| Compound | System | Functional | Remark | Result |
|---|---|---|---|---|
| aqueous cleavage of the Si-Si bond of SiH-Si across the dimer of a nine-atom cage cut from Si(100) and capped with H (a cluster model of silicon) by F⁻ | 3 extra explicit H2O, [etchant] = 1 M, associative pathway | ωB97M-V/SMD//B3LYP-D4 | this method missed its lab check | Gibbs energy of the reactant complex relative to the separated reactants (25 °C) 31.5 kJ/mol; Gibbs energy of the first transition state relative to the separated reactants (Si-F forms, 25 °C) 70.9 kJ/mol; Gibbs energy of the first intermediate relative to the separated reactants (adduct, 25 °C) 50.6 kJ/mol; Gibbs energy of the second intermediate relative to the separated reactants (with the bond broken and a new group on the center, 25 °C) 57.2 kJ/mol; Gibbs energy of the third intermediate relative to the separated reactants (with the bond broken and a new group on the center, 25 °C) 66.8 kJ/mol; Gibbs energy of the fourth transition state relative to the separated reactants (H transfer, 25 °C) 82.7 kJ/mol |
| Si–O bond scission by the HF$_{2}$⁻ ion in water for the SiH$_{2}$(OSiH$_{3}$)–OSiH$_{3}$ cluster model of hydrogen silsesquioxane (HSQ) | 3 extra explicit H2O, [etchant] = 1 M, associative pathway | LC-ωPBE-D3(BJ)/SMD//B3LYP-D4 | this method missed its lab check | Gibbs energy of the reactant complex relative to the separated reactants (25 °C) 37.5 kJ/mol; Gibbs energy of the first transition state relative to the separated reactants (Si-F forms, 25 °C) 49.3 kJ/mol; Gibbs energy of the intermediate relative to the separated reactants (adduct, 25 °C) 39.2 kJ/mol; Gibbs energy of the second transition state relative to the separated reactants (Si-O breaks and H transfer, 25 °C) 41.5 kJ/mol; Gibbs energy of the product complex relative to the separated reactants (25 °C) 15.7 kJ/mol |
| the aqueous cleavage of the Si-Si bond of SiH2(SiH3)-SiH3 (a cluster model of silicon) by two HF | 3 further explicit waters, etchant at 1 mol/L, its parts already together, direct path with no adduct | LC-ωPBE-D3(BJ)/SMD//B3LYP-D4 | this method missed its lab check | Gibbs energy of the reactant complex relative to the separated reactants (25 °C) 28.8 kJ/mol; Gibbs energy of the transition state relative to the separated reactants (Si-F forms, Si-Si breaks and 5 H transfers, 25 °C) 135.2 kJ/mol; Gibbs energy of the product complex relative to the separated reactants (25 °C) -35.5 kJ/mol |
| aqueous oxidation of the Si-Si bond of SiF-Si under the dimer of a nine-atom cage cut from Si(100) and capped with H (a cluster model of silicon) by H2O2 | with 3 extra water molecules treated explicitly, 1 mol L⁻¹ etchant, oxidation via a multistep mechanism | ωB97M-V/SMD//B3LYP-D4 | this method missed its lab check | Gibbs energy of the reactant complex relative to the separated reactants (25 °C) 27.0 kJ/mol; Gibbs energy of the first transition state relative to the separated reactants (Si-O forms and H transfer, 25 °C) 72.7 kJ/mol; Gibbs energy of the intermediate relative to the separated reactants (adduct, 25 °C) 67.1 kJ/mol; Gibbs energy of the second transition state relative to the separated reactants (Si-O forms, Si-Si breaks, O-O breaks and 2 H transfers, 25 °C) 84.5 kJ/mol; Gibbs energy of the product complex relative to the separated reactants (25 °C) -486.3 kJ/mol |
| Si–F bond-breaking reaction of Si(SiH$_{3}$)$_{3}$–F, a cluster model for Si following halogen-based etching, with OH⁻(aq) | 4 extra explicit H2O, [etchant] = 1 M, associative pathway | ωB97M-V/C-PCM//B3LYP-D4 | this method missed its lab check | Gibbs energy of the reactant complex relative to the separated reactants (25 °C) 16.2 kJ/mol; Gibbs energy of the intermediate relative to the separated reactants (adduct, 25 °C) -23.2 kJ/mol; Gibbs energy of the second transition state relative to the separated reactants (Si-F breaks, 25 °C) -5.7 kJ/mol; Gibbs energy of the product complex relative to the separated reactants (25 °C) -30.3 kJ/mol |
| aqueous cleavage of the Si-H bond of Si(OH)-H on an edge of a ten-atom cage cut from silicon and capped with H, as on a (100) face (a cluster model of silicon) by water | microsolvated by 3 additional waters, in pure water, associative channel | ωB97M-V/C-PCM//B3LYP-D4 | this method missed its lab check | Gibbs energy of the reactant complex relative to the separated reactants (25 °C) 14.7 kJ/mol; Gibbs energy of the intermediate relative to the separated reactants (adduct, 25 °C) 100.0 kJ/mol; Gibbs energy of the second transition state relative to the separated reactants (Si-H breaks and 2 H transfers, 25 °C) 121.3 kJ/mol; Gibbs energy of the product complex relative to the separated reactants (25 °C) -59.5 kJ/mol |
| the aqueous cleavage of the Si-Si bond of Si(SiH3)(OH)2-SiH3 (a cluster model of silicon) by two HF | 3 further explicit waters, etchant at 1 mol/L, its parts already together, associative path | PBE0-D3(BJ)/SMD//B3LYP-D4 | this method missed its lab check | Gibbs energy of the reactant complex relative to the separated reactants (25 °C) 20.5 kJ/mol; Gibbs energy of the first transition state relative to the separated reactants (Si-F forms and 3 H transfers, 25 °C) 61.7 kJ/mol; Gibbs energy of the intermediate relative to the separated reactants (adduct, 25 °C) 47.9 kJ/mol; Gibbs energy of the second transition state relative to the separated reactants (Si-Si breaks and 3 H transfers, 25 °C) 77.4 kJ/mol; Gibbs energy of the product complex relative to the separated reactants (25 °C) -88.2 kJ/mol |
| splitting of Si(OSiH$_{3}$)$_{2}$(SiH$_{3}$)-SiH$_{3}$ (a cluster standing in for silicon buried under its native oxide film) at its Si-Si bond by HF$_{2}$⁻ dissolved in water | 3 extra explicit H2O, [etchant] = 1 M, associative pathway | ωB97M-V/SMD//B3LYP-D4 | this method missed its lab check | Gibbs energy of the reactant complex relative to the separated reactants (25 °C) 32.8 kJ/mol; Gibbs energy of the first transition state relative to the separated reactants (Si-F forms, 25 °C) 39.1 kJ/mol; Gibbs energy of the first intermediate relative to the separated reactants (adduct, 25 °C) 33.7 kJ/mol; Gibbs energy of the second transition state relative to the separated reactants (Si-Si breaks, 25 °C) 56.6 kJ/mol; Gibbs energy of the second intermediate relative to the separated reactants (with the bond broken and a new group on the center, 25 °C) 42.0 kJ/mol; Gibbs energy of the third transition state relative to the separated reactants (2 H transfers, 25 °C) 52.9 kJ/mol |
| the aqueous cleavage of the Ge-Ge bond of Ge(GeH3)(OH)2-GeH3 (a cluster model of germanium) by HF2⁻ with NH4⁺ | 3 further explicit waters, etchant at 1 mol/L, its parts already together, direct path with no adduct | PBE0-D3(BJ)/SMD//B3LYP-D4 | this method missed its lab check | Gibbs energy of the reactant complex relative to the separated reactants (25 °C) 11.4 kJ/mol; Gibbs energy of the first transition state relative to the separated reactants (Ge-F forms and Ge-Ge breaks, 25 °C) 124.8 kJ/mol; Gibbs energy of the intermediate relative to the separated reactants (with the bond broken and a new group on the center, 25 °C) 112.1 kJ/mol; Gibbs energy of the second transition state relative to the separated reactants (H transfer, 25 °C) 112.3 kJ/mol; Gibbs energy of the product complex relative to the separated reactants (25 °C) 20.5 kJ/mol |
| the aqueous cleavage of the Si-C bond of Si(OH)3-CH2SiH3 (a cluster model of SiC or SiCO) by HF2⁻ | 6 further explicit waters, etchant at 1 mol/L, associative path | LC-ωPBE-D3(BJ)/SMD//B3LYP-D4 | this method missed its lab check | Gibbs energy of the reactant complex relative to the separated reactants (25 °C) 14.2 kJ/mol; Gibbs energy of the first transition state relative to the separated reactants (Si-F forms, 25 °C) 69.7 kJ/mol; Gibbs energy of the intermediate relative to the separated reactants (adduct, 25 °C) 54.3 kJ/mol; Gibbs energy of the second transition state relative to the separated reactants (Si-C breaks and 3 H transfers, 25 °C) 162.7 kJ/mol; Gibbs energy of the product complex relative to the separated reactants (25 °C) -70.8 kJ/mol |
| aqueous cleavage of the Si-O bond of Si(CH=CH2)(OH)2-OSiH3 (a cluster model of a low-k film or a silane's monolayer) by OH⁻ | 3 extra explicit H2O, [etchant] = 1 M, associative pathway | LC-ωPBE-D3(BJ)/SMD//B3LYP-D4 | this method missed its lab check | Gibbs energy of the reactant complex relative to the separated reactants (25 °C) -4.6 kJ/mol; Gibbs energy of the first transition state relative to the separated reactants (Si-O forms, 25 °C) 52.0 kJ/mol; Gibbs energy of the intermediate relative to the separated reactants (adduct, 25 °C) 27.4 kJ/mol; Gibbs energy of the second transition state relative to the separated reactants (Si-O breaks, 25 °C) 40.5 kJ/mol; Gibbs energy of the product complex relative to the separated reactants (25 °C) -2.2 kJ/mol |
| aqueous Ti(OH)$_{3}$-OTi(OH)$_{3}$ + HBr reaction (Ti–O cleavage, TiO$_{2}$ cluster model) | via initial addition of the incoming ligand to the metal, 1 M etchant as a preformed complex, 3 added explicit waters | LC-ωPBE-D3(BJ)/SMD//B3LYP-D4 | this method missed its lab check; includes the metal's uptake of water; the metal may hold too few waters; forms with a further bridge, which can be much lower, were left out | Gibbs energy of the reactant complex relative to the separated reactants (25 °C) -20.4 kJ/mol; Gibbs energy of the first transition state relative to the separated reactants (Ti-Br forms and H transfer, 25 °C) 31.1 kJ/mol; Gibbs energy of the intermediate relative to the separated reactants (with the bond whole and a new group other than water on the metal, 25 °C) 7.7 kJ/mol; Gibbs energy of the second transition state relative to the separated reactants (Ti-O breaks, 25 °C) 24.0 kJ/mol; Gibbs energy of the product complex relative to the separated reactants (25 °C) 17.0 kJ/mol |
| hydrolysis of SiF$_{3}$–OSiH$_{3}$ (a cluster mimicking SiO$_{2}$) at the Si–O bond promoted by NH$_{3}$(aq) | 3 extra explicit H2O, [etchant] = 1 M, associative pathway | DLPNO-CCSD(T)/CBS//B3LYP-D4 plus ωB97M-V/SMD solvation | this method missed its lab check | Gibbs energy of the reactant complex relative to the separated reactants (25 °C) 35.0 kJ/mol; Gibbs energy of the first intermediate relative to the separated reactants (adduct, 25 °C) 24.0 kJ/mol; Gibbs energy of the second intermediate relative to the separated reactants (adduct, 25 °C) -26.2 kJ/mol; Gibbs energy of the third transition state relative to the separated reactants (Si-O forms, 25 °C) 5.1 kJ/mol; Gibbs energy of the third intermediate relative to the separated reactants (adduct, 25 °C) 5.0 kJ/mol; Gibbs energy of the fourth transition state relative to the separated reactants (3 H transfers, 25 °C) 47.9 kJ/mol |
| aqueous-phase scission of the silicon–oxygen bond in Si(OH)$_{3}$-OSi(OH)$_{3}$ (a molecular model for SiO$_{2}$) by the F⁻ ion | no further explicit waters, etchant at 1 mol/L, associative path | ωB97M-V/C-PCM//B3LYP-D4 | this method missed its lab check; with so few waters the separated reactants lie too high, so the etchant seems too reactive | Gibbs energy of the reactant complex relative to the separated reactants (25 °C) -64.1 kJ/mol; Gibbs energy of the first transition state relative to the separated reactants (Si-F forms, 25 °C) -37.3 kJ/mol; Gibbs energy of the intermediate relative to the separated reactants (adduct, 25 °C) -60.0 kJ/mol; Gibbs energy of the second transition state relative to the separated reactants (Si-O breaks, 25 °C) -22.3 kJ/mol; Gibbs energy of the product complex relative to the separated reactants (25 °C) -30.9 kJ/mol |
| aqueous cleavage of the Si-N bond of SiCl(OH)2-NHSiH3 (a cluster model of nitride with leftover Cl) by water | microsolvated by 3 additional waters, in pure water, associative channel | r²SCAN-D4/SMD//B3LYP-D4 | this method missed its lab check | Gibbs energy of the reactant complex relative to the separated reactants (25 °C) 2.7 kJ/mol; Gibbs energy of the first transition state relative to the separated reactants (Si-O forms, 25 °C) 40.6 kJ/mol; Gibbs energy of the first intermediate relative to the separated reactants (adduct, 25 °C) 19.5 kJ/mol; Gibbs energy of the second intermediate relative to the separated reactants (adduct, 25 °C) 47.2 kJ/mol; Gibbs energy of the third intermediate relative to the separated reactants (adduct, 25 °C) -11.3 kJ/mol; Gibbs energy of the fourth transition state relative to the separated reactants (Si-N breaks, 25 °C) 5.3 kJ/mol |
| Si–O bond scission by the HF$_{2}$⁻ ion in water for the SiH$_{3}$–OSiH$_{3}$ cluster model of hydrogen silsesquioxane (HSQ) | 3 extra explicit H2O, [etchant] = 1 M, associative pathway | ωB97M-V/C-PCM//B3LYP-D4 | this method missed its lab check | Gibbs energy of the reactant complex relative to the separated reactants (25 °C) 39.8 kJ/mol; Gibbs energy of the first transition state relative to the separated reactants (Si-F forms and 2 H transfers, 25 °C) 64.3 kJ/mol; Gibbs energy of the intermediate relative to the separated reactants (adduct, 25 °C) 28.9 kJ/mol; Gibbs energy of the second transition state relative to the separated reactants (Si-O breaks and 2 H transfers, 25 °C) 49.5 kJ/mol; Gibbs energy of the product complex relative to the separated reactants (25 °C) 10.2 kJ/mol |
| the aqueous oxidation of the Si-Si bond of SiF2-Si on an edge of a ten-atom cage cut from silicon and capped with H, as on a (100) face (a cluster model of silicon) by peracetic acid | 3 further explicit waters, etchant at 1 mol/L, multistep oxidation | LC-ωPBE-D3(BJ)/SMD//B3LYP-D4 | this method missed its lab check | Gibbs energy of the reactant complex relative to the separated reactants (25 °C) 20.1 kJ/mol; Gibbs energy of the first transition state relative to the separated reactants (Si-O forms and H transfer, 25 °C) 36.6 kJ/mol; Gibbs energy of the intermediate relative to the separated reactants (adduct, 25 °C) 33.1 kJ/mol; Gibbs energy of the second transition state relative to the separated reactants (Si-O forms, Si-Si breaks, O-O breaks and H transfer, 25 °C) 68.0 kJ/mol; Gibbs energy of the product complex relative to the separated reactants (25 °C) -496.8 kJ/mol |
| aqueous Si(OSiH$_{3}$)$_{2}$F-OSiH$_{3}$ + H$_{3}$PO$_{4}$ reaction (Si–O cleavage, SiO$_{2}$ cluster model) | 3 extra explicit H2O, [etchant] = 1 M, associative pathway | LC-ωPBE-D3(BJ)/SMD//B3LYP-D4 | this method missed its lab check | Gibbs energy of the reactant complex relative to the separated reactants (25 °C) 29.2 kJ/mol; Gibbs energy of the first transition state relative to the separated reactants (Si-O forms, 25 °C) 52.2 kJ/mol; Gibbs energy of the first intermediate relative to the separated reactants (adduct, 25 °C) 40.7 kJ/mol; Gibbs energy of the second intermediate relative to the separated reactants (adduct, 25 °C) 54.3 kJ/mol; Gibbs energy of the product complex relative to the separated reactants (25 °C) 32.8 kJ/mol |
| aqueous cleavage of the Si-N bond of Si(NH2)2-NH in the ring Si(NH2)2NH(SiH2NH) (a cluster model of silicon nitride) by HF with H3O⁺ | 3 extra explicit H2O, [preassociated etchant] = 1 M, associative mechanism | ωB97M-V/C-PCM//B3LYP-D4 | this method missed its lab check | Gibbs energy of the reactant complex relative to the separated reactants (25 °C) -37.7 kJ/mol; Gibbs energy of the first transition state relative to the separated reactants (Si-F forms and H transfer, 25 °C) -20.1 kJ/mol; Gibbs energy of the first intermediate relative to the separated reactants (adduct, 25 °C) -68.8 kJ/mol; Gibbs energy of the second intermediate relative to the separated reactants (adduct, 25 °C) -132.7 kJ/mol; Gibbs energy of the third transition state relative to the separated reactants (Si-N breaks, 25 °C) -135.6 kJ/mol; Gibbs energy of the product complex relative to the separated reactants (25 °C) -244.3 kJ/mol |
| the aqueous cleavage of the Si-N bond of Si(OH)2-NH in the ring Si(OH)2NH(SiH2NH)2 (a cluster model of silicon nitride) by water (helped by H3PO4) | 3 further explicit waters, etchant at 1 mol/L, associative path | LC-ωPBE-D3(BJ)/SMD//B3LYP-D4 | this method missed its lab check | Gibbs energy of the reactant complex relative to the separated reactants (25 °C) 9.2 kJ/mol; Gibbs energy of the first transition state relative to the separated reactants (Si-O forms, 25 °C) 38.1 kJ/mol; Gibbs energy of the first intermediate relative to the separated reactants (adduct, 25 °C) 17.0 kJ/mol; Gibbs energy of the second intermediate relative to the separated reactants (adduct, 25 °C) 17.4 kJ/mol; Gibbs energy of the third transition state relative to the separated reactants (H transfer, 25 °C) 23.0 kJ/mol; Gibbs energy of the third intermediate relative to the separated reactants (adduct, 25 °C) 15.7 kJ/mol |
| aqueous InCl$_{2}$(H$_{2}$O)-PH$_{2}$ + H$_{3}$PO$_{4}$ reaction (In–P cleavage, InP cluster model) | 3 extra explicit H2O, [etchant] = 1 M, incoming ligand coordinates to the metal first | r²SCAN-D4/SMD//B3LYP-D4 | this method missed its lab check; includes the metal's uptake of water; the metal may hold too few waters | Gibbs energy of the reactant complex relative to the separated reactants (25 °C) 11.1 kJ/mol; Gibbs energy of the first transition state relative to the separated reactants (In-O forms, 25 °C) 23.9 kJ/mol; Gibbs energy of the first intermediate relative to the separated reactants (with the bond whole and a new group other than water on the metal, 25 °C) -12.8 kJ/mol; Gibbs energy of the second transition state relative to the separated reactants (2 H transfers, 25 °C) 35.3 kJ/mol; Gibbs energy of the second intermediate relative to the separated reactants (with the bond whole and a new group other than water on the metal, 25 °C) -17.2 kJ/mol; Gibbs energy of the third transition state relative to the separated reactants (In-P breaks, 25 °C) 10.5 kJ/mol |
| the aqueous cleavage of the Y-O bond of YCl2(H2O)-OY(OH)2(H2O) (a cluster model of Y2O3) by HCl | 3 further explicit waters, etchant at 1 mol/L, its parts already together, a path on which the metal first binds the new group | ωB97M-V/C-PCM//B3LYP-D4 | this method missed its lab check; includes the metal's uptake of water; the metal may hold too few waters; forms with a further bridge, which can be much lower, were left out | Gibbs energy of the reactant complex relative to the separated reactants (25 °C) -186.8 kJ/mol; Gibbs energy of the first transition state relative to the separated reactants (Y-Cl forms, 25 °C) -179.0 kJ/mol; Gibbs energy of the first intermediate relative to the separated reactants (with the bond whole and a new group other than water on the metal, 25 °C) -214.1 kJ/mol; Gibbs energy of the second transition state relative to the separated reactants (2 H transfers, 25 °C) -136.2 kJ/mol; Gibbs energy of the second intermediate relative to the separated reactants (with the bond whole and a new group other than water on the metal, 25 °C) -117.2 kJ/mol; Gibbs energy of the third transition state relative to the separated reactants (Y-O breaks, 25 °C) -113.3 kJ/mol |
| reaction of HCl with the zirconium silicate model compound Zr(OH)$_{3}$-OSi(OH)$_{3}$ to break the Zr–O bond under aqueous conditions | via initial addition of the incoming ligand to the metal, 1 M etchant as a preformed complex, 3 added explicit waters | r²SCAN-D4/SMD//B3LYP-D4 | this method missed its lab check; includes the metal's uptake of water; the metal may hold too few waters; forms with a further bridge, which can be much lower, were left out | Gibbs energy of the reactant complex relative to the separated reactants (25 °C) -71.8 kJ/mol; Gibbs energy of the first transition state relative to the separated reactants (Zr-Cl forms, 25 °C) -36.6 kJ/mol; Gibbs energy of the first intermediate relative to the separated reactants (with the bond whole and a new group other than water on the metal, 25 °C) -67.0 kJ/mol; Gibbs energy of the second transition state relative to the separated reactants (H transfer, 25 °C) -37.7 kJ/mol; Gibbs energy of the second intermediate relative to the separated reactants (with the bond whole and a new group other than water on the metal, 25 °C) -31.6 kJ/mol; Gibbs energy of the product complex relative to the separated reactants (25 °C) -44.1 kJ/mol |
| aqueous cleavage of the Ge-Si bond of Ge(OSiH3)(SiH3)2-SiH3 (a cluster model of SiGe under its native oxide) by water | in neat water with 3 additional explicit waters, direct route without adduct formation | r²SCAN-D4/SMD//B3LYP-D4 | this method missed its lab check | Gibbs energy of the reactant complex relative to the separated reactants (25 °C) 20.5 kJ/mol; Gibbs energy of the transition state relative to the separated reactants (Ge-O forms, Ge-Si breaks and H transfer, 25 °C) 157.6 kJ/mol; Gibbs energy of the product complex relative to the separated reactants (25 °C) 6.5 kJ/mol |
| the aqueous cleavage of the Si-Si bond of SiH(NH2)2-SiH3 (a cluster model of silicon-rich nitride) by OH⁻ | 3 further explicit waters, etchant at 1 mol/L, associative path | ωB97M-V/SMD//B3LYP-D4 | this method missed its lab check | Gibbs energy of the reactant complex relative to the separated reactants (25 °C) 34.5 kJ/mol; Gibbs energy of the first transition state relative to the separated reactants (Si-O forms, 25 °C) 43.9 kJ/mol; Gibbs energy of the first intermediate relative to the separated reactants (adduct, 25 °C) 19.7 kJ/mol; Gibbs energy of the second transition state relative to the separated reactants (Si-Si breaks, 25 °C) 22.2 kJ/mol; Gibbs energy of the second intermediate relative to the separated reactants (with the bond broken and a new group on the center, 25 °C) -14.3 kJ/mol; Gibbs energy of the third transition state relative to the separated reactants (H transfer, 25 °C) -2.5 kJ/mol |
| aqueous SiH(SiH$_{3}$)(OH)-SiH$_{3}$ + H2O reaction assisted by H$_{3}$PO$_{4}$ (Si–Si cleavage in a cluster model of silicon) | 3 extra explicit H2O, [etchant] = 1 M, associative pathway | ωB97M-V/C-PCM//B3LYP-D4 | this method missed its lab check | Gibbs energy of the reactant complex relative to the separated reactants (25 °C) 15.8 kJ/mol; Gibbs energy of the first transition state relative to the separated reactants (Si-O forms and H transfer, 25 °C) 98.1 kJ/mol; Gibbs energy of the intermediate relative to the separated reactants (adduct, 25 °C) 97.5 kJ/mol; Gibbs energy of the second transition state relative to the separated reactants (Si-Si breaks and 2 H transfers, 25 °C) 108.8 kJ/mol; Gibbs energy of the product complex relative to the separated reactants (25 °C) -66.5 kJ/mol |
| the aqueous cleavage of the Si-Si bond of SiH(GeH3)2-SiH3 (a cluster model of SiGe) by F⁻ | 3 further explicit waters, etchant at 1 mol/L, associative path | LC-ωPBE-D3(BJ)/SMD//B3LYP-D4 | this method missed its lab check | Gibbs energy of the reactant complex relative to the separated reactants (25 °C) 37.7 kJ/mol; Gibbs energy of the first intermediate relative to the separated reactants (adduct, 25 °C) 64.3 kJ/mol; Gibbs energy of the second intermediate relative to the separated reactants (with the bond broken and a new group on the center, 25 °C) 128.1 kJ/mol; Gibbs energy of the third transition state relative to the separated reactants (Si-O forms and H transfer, 25 °C) 132.6 kJ/mol; Gibbs energy of the product complex relative to the separated reactants (25 °C) 3.4 kJ/mol |
| F⁻-promoted Si–O bond hydrolysis of the SiO$_{2}$ cluster model Si(OSiH$_{3}$)$_{2}$(OH)-OSiH$_{3}$ in water | 3 extra explicit H2O, [etchant] = 1 M, associative pathway | ωB97M-V/SMD//B3LYP-D4 | this method missed its lab check | Gibbs energy of the reactant complex relative to the separated reactants (25 °C) 20.8 kJ/mol; Gibbs energy of the first transition state relative to the separated reactants (Si-O forms, 25 °C) 55.5 kJ/mol; Gibbs energy of the first intermediate relative to the separated reactants (adduct, 25 °C) 51.0 kJ/mol; Gibbs energy of the second transition state relative to the separated reactants (2 H transfers, 25 °C) 70.1 kJ/mol; Gibbs energy of the second intermediate relative to the separated reactants (adduct, 25 °C) 59.2 kJ/mol; Gibbs energy of the third intermediate relative to the separated reactants (adduct, 25 °C) 62.4 kJ/mol |
| aqueous InCl$_{2}$(H$_{2}$O)-NH$_{2}$ + H$_{3}$PO$_{4}$ reaction (In–N cleavage, InN cluster model) | 3 extra explicit H2O, [etchant] = 1 M, incoming ligand coordinates to the metal first | ωB97M-V/SMD//B3LYP-D4 | this method missed its lab check; includes the metal's uptake of water; the metal may hold too few waters | Gibbs energy of the reactant complex relative to the separated reactants (25 °C) -38.4 kJ/mol; Gibbs energy of the first transition state relative to the separated reactants (In-O forms, 25 °C) -10.1 kJ/mol; Gibbs energy of the intermediate relative to the separated reactants (with the bond whole and a new group other than water on the metal, 25 °C) -56.8 kJ/mol; Gibbs energy of the second transition state relative to the separated reactants (In-N breaks, 25 °C) 11.4 kJ/mol; Gibbs energy of the product complex relative to the separated reactants (25 °C) -47.8 kJ/mol |
| bond-breaking attack by aqueous F⁻ on the Si–O bond of the Sn-silicate model cluster Si(OH)$_{3}$–OSn(OH)$_{3}$ | 3 extra explicit H2O, [etchant] = 1 M, associative pathway | LC-ωPBE-D3(BJ)/SMD//B3LYP-D4 | this method missed its lab check; includes the metal's uptake of water; the metal may hold too few waters; forms with a further bridge, which can be much lower, were left out | Gibbs energy of the reactant complex relative to the separated reactants (25 °C) -47.8 kJ/mol; Gibbs energy of the first transition state relative to the separated reactants (Si-F forms, 25 °C) 5.9 kJ/mol; Gibbs energy of the first intermediate relative to the separated reactants (adduct, 25 °C) 2.4 kJ/mol; Gibbs energy of the second transition state relative to the separated reactants (2 H transfers, 25 °C) 12.3 kJ/mol; Gibbs energy of the second intermediate relative to the separated reactants (adduct, 25 °C) -20.7 kJ/mol; Gibbs energy of the third transition state relative to the separated reactants (Si-O breaks, 25 °C) -6.6 kJ/mol |
| breaking of the Si-N bond by OH⁻(aq) in SiN_x modeled as the cluster SiF$_{3}$-NHSiH$_{3}$ | 3 extra explicit H2O, [etchant] = 1 M, associative pathway | r²SCAN-D4/SMD//B3LYP-D4 | this method missed its lab check | Gibbs energy of the reactant complex relative to the separated reactants (25 °C) 4.1 kJ/mol; Gibbs energy of the first transition state relative to the separated reactants (Si-O forms and H transfer, 25 °C) 29.0 kJ/mol; Gibbs energy of the first intermediate relative to the separated reactants (adduct, 25 °C) -72.9 kJ/mol; Gibbs energy of the second transition state relative to the separated reactants (H transfer, 25 °C) -23.4 kJ/mol; Gibbs energy of the second intermediate relative to the separated reactants (adduct, 25 °C) -26.9 kJ/mol; Gibbs energy of the third intermediate relative to the separated reactants (adduct, 25 °C) -43.5 kJ/mol |
| HF$_{2}$⁻-induced Si–Si cleavage of Si(SiH$_{3}$)$_{3}$-SiH$_{3}$ in water (cluster model for Si) | 3 extra explicit H2O, [etchant] = 1 M, associative pathway | PBE0-D3(BJ)/SMD//B3LYP-D4 | this method missed its lab check | Gibbs energy of the reactant complex relative to the separated reactants (25 °C) 32.0 kJ/mol; Gibbs energy of the first transition state relative to the separated reactants (Si-F forms and 2 H transfers, 25 °C) 80.0 kJ/mol; Gibbs energy of the intermediate relative to the separated reactants (adduct, 25 °C) 77.2 kJ/mol; Gibbs energy of the second transition state relative to the separated reactants (Si-Si breaks and H transfer, 25 °C) 144.8 kJ/mol; Gibbs energy of the product complex relative to the separated reactants (25 °C) 6.9 kJ/mol |